Computed values

According to DFT-r2SCAN, the (213̄4) twin grain boundary in WC-structure TaN (remark: a lower structure may exist) has a d_min(N-N) of 2.67 Å, a shortest N-Ta distance of 2.01 Å and a d_min(Ta-Ta) of 2.57 Å.